Computed values

PBEsol gives α-alane (AlH3) (at a pressure of 15 GPa) a frequency of the lowest Γ-point optical mode (negative values denote imaginary frequencies) of 291.1 cm⁻¹, an ε_∞ (isotropic average) of 6.003, an orientationally averaged refractive index in the long-wavelength limit of 2.450 and a birefringence n_∥ − n_⊥ relative to the optic axis of -0.043.